Calculated properties

1. wurtzite gallium phosphide, (10-10) surface plane, 10.1 Å thick film: DFT-PBE average nearest-neighbour interatomic distance 2.338 Å, distance between the top and bottom atomic planes of the slab 8.289 Å, shortest nearest-neighbor distance 2.272 Å
2. Re2Cr in P-3m1, (0001) surface plane, 19.7 Å thick film: DFT-PBE (remark: doubtful) average nearest-neighbour interatomic distance 2.613 Å, distance between the top and bottom atomic planes of the slab 17.18 Å, shortest nearest-neighbor distance 2.565 Å
3. InGaAlAs3 in P3m1, (11-20) surface plane, 4.1 Å thick film: DFT-PBEsol average nearest-neighbour interatomic distance 2.439 Å, distance between the top and bottom atomic planes of the slab 2.844 Å, shortest nearest-neighbor distance 2.398 Å
4. SiWN2 in P3m1, (11-20) surface plane, 8.7 Å thick film: DFT-PBE average nearest-neighbour interatomic distance 1.838 Å, distance between the top and bottom atomic planes of the slab 7.961 Å, shortest nearest-neighbor distance 1.723 Å
5. Mo3Sn in P63/mmc, (0001) surface plane, 4.7 Å thick film: DFT-PBEsol average nearest-neighbour interatomic distance 2.665 Å, distance between the top and bottom atomic planes of the slab 3.052 Å, shortest nearest-neighbor distance 2.589 Å
6. AlB3N3P in Cm, (010) surface, 4.2 Å film: DFT-PBEsol average nearest-neighbour interatomic distance 1.556 Å, distance between the top and bottom atomic planes of the slab 3.481 Å, shortest nearest-neighbor distance 1.420 Å
7. FeNiB2 in I-4m2, (100) surface, 4.4 Å film: DFT-PBE average nearest-neighbour interatomic distance 1.920 Å, distance between the top and bottom atomic planes of the slab 3.017 Å, shortest nearest-neighbor distance 1.721 Å
8. CoPdGe2 in P21, (100) surface, 4.8 Å film: DFT-PBEsol average nearest-neighbour interatomic distance 2.380 Å, distance between the top and bottom atomic planes of the slab 2.903 Å, shortest nearest-neighbor distance 2.373 Å
9. B2 RuTi, (110) surface plane, 8.7 Å thick film: DFT-PBE average nearest-neighbour interatomic distance 2.601 Å, distance between the top and bottom atomic planes of the slab 6.511 Å, shortest nearest-neighbor distance 2.540 Å
10. SnSiO4 in I-4, (100) surface plane, 10.5 Å thick film: DFT-PBEsol average nearest-neighbour interatomic distance 1.701 Å, distance between the top and bottom atomic planes of the slab 7.098 Å, shortest nearest-neighbor distance 1.618 Å
11. GaAl2P3, slab model of the (010) surface, ≈12-Å-thick layer, film plane {110} in the underlying cubic frame, outermost P exchanged for As: DFT-PBEsol average nearest-neighbour interatomic distance 2.359 Å, thickness d from the bottommost to the topmost atom 10.36 Å, distance from a substituent to the closest unsubstituted atom of the slab 2.399 Å
12. CoNiSi4 in R-3m, (11-20) surface plane, 3.8 Å thick film: DFT-PBEsol average nearest-neighbour interatomic distance 2.285 Å, distance between the top and bottom atomic planes of the slab 2.064 Å, shortest nearest-neighbor distance 2.272 Å